Computed values

PET-OMAD-S (machine-learned potential) predicts that Nb₂AuB₂ (Cmmm, No. 65) has an incompressibility of 203 GPa.
PET-OMat-S (machine-learned potential) predicts that ScRuGa (P6̄2m, No. 189) has a lowest q = 0 optical phonon frequency ν_opt (minus sign if imaginary) of 90.71 cm-1.
LAK predicts that Cd₄ZnSeTe₄ (R3m, No. 160) (remark: doubtful: it includes the strain energy of another functional's geometry) has a formation energy of -0.63 eV atom⁻¹.
r²SCAN predicts that SrCuAg (P-6m2) has a D_calc of 5.887 g cm⁻³, an average nearest-neighbor distance ⟨d_NN⟩ of 2.843 Å, a lattice parameter along the a axis of 4.504 Å, a c of 4.159 Å and an avg. NN distance at the Cu site (3 neighbors) of 2.600 Å.